When Cu1 Ru1 Ti4 (space group P4/mmm, #123) is calculated with DFT-HSE06 (remark: without LO-TO splitting), the top optical phonon is 344 cm-1.

We ran HISS on RbBrF2 (space group P63/mmc) (+1% biaxial strain in the (0001) plane) (remark: without LO-TO splitting) and found that its top optical phonon is 520 cm-1.

We ran DFT-PBEsol on Li2 Na2 O4 Sn1 (space group C2/m, #12) (uniaxial strain ∥ [100]: +3%, transverse dimensions constant) (remark: without LO-TO splitting) and found that its top optical phonon is 582 cm-1.

When MgY2SiO6 (space group I4/m) (on the lattice of MgLa2SiO6) is calculated with DFT-r2SCAN (remark: without LO-TO splitting), the top optical phonon is 732 cm-1.

When Au1 Cu1 Ni4 Sn2 (space group Amm2, #38) is calculated with DFT-PBEsol (remark: without LO-TO splitting), the top optical phonon is 237 cm-1.

We ran DFT-r2SCAN on Ba2 Cr1 O5 S1 V1 (space group I4mm, #107) (remark: not the ground state; without LO-TO splitting) and found that its top optical phonon is 624 cm-1.

We ran DFT-HSE06 on PdIn (space group Pnma) (remark: without LO-TO splitting) and found that its top optical phonon is 184 cm-1.

We ran GAM on Ni3 Ti1 (space group Pm-3m, #221) (at the lattice parameters of TiRh3) (remark: without LO-TO splitting) and found that its top optical phonon is 192 cm-1.

We ran MACE-MPA-0 (machine-learned potential) on CrB4 (space group Immm) (remark: without LO-TO splitting) and found that its top optical phonon is 877 cm-1.

We ran PET-MAD-S 1.6 (machine-learned potential) on Ru1 V4 W1 (space group Cmmm, #65) (under biaxial strain of -3% in the (001) plane, other dimensions fixed) (remark: without LO-TO splitting) and found that its top optical phonon is 349 cm-1.

We ran DFT-PBEsol on Sr3InO (space group Pm-3m) (on the lattice of Ba3InO) (remark: without LO-TO splitting) and found that its top optical phonon is 181 cm-1.

When CuAlSe2 (copper aluminium diselenide) (space group P4_2/m, #84) (under biaxial strain of +2.25% in the (001) plane, other dimensions fixed) is calculated with SOGGA (remark: without LO-TO splitting), the top optical phonon is 430 cm-1.